Calculated properties

4H-SiC (space group P63mc), interstitial B, 4H polytype, charge +3, atom: Si with 4 C at 1.83 to 1.94 Å and 1 B at 2.31 Å, 2.3 Å from the defect by PBEsol ΔSCF on r²SCAN geometries (remark: such values missed their lab check; the frozen core may make Si's shifts 10 to 20% too large) → Si 2p BE shift referenced to the same crystallographic site in the pristine host 1.62 eV, Si 2p core-level shift with respect to the site-averaged pristine bulk value 1.60 eV
unsupported ultrathin film of rutile-phase TiO2 (P42/mnm) consisting of 4 cation planes parallel to (110), 4 adsorbed H2O per face in a 2×1 cell (38 Å²) by r²SCAN+rVV10 (remark: not checked against measurements) → Δd_1,2/d_bulk (cation layers counted from the surface, average of both surfaces) 0.0 %, Δd_2,3/d_bulk (cation layers counted from the surface, average of both surfaces) 0.6 %
a-SiO2 (4.1 OH/nm²), full inhibitor layer of imidazole (bound by imidazole → imidazole*), grafting density 4.8 molecules/nm², 1.45 nm² simulation cell by r²SCAN+rVV10 (remark: one patch of a glass that a learned potential made; the slab has a lower form; this layer may not form) → HOMO level of the slab relative to vacuum -5.79 eV, E_CBM − E_vac of the slab -1.18 eV
Er-doped wurtzite GaN with Er on 33.3% of cation sites, unstressed, disorder represented by a single Ga32Er16N48 quasirandom cell by HSE06 hybrid DFT (remark: this method missed its lab check; 4f levels left out) → computed band gap (counting any defect levels) 3.04 eV